[PBEsol] GeSi5N8 [Pm], biaxially strained by -1.6% in the (001) plane: mean in-plane normal stress in the tension-positive convention = -7.254 GPa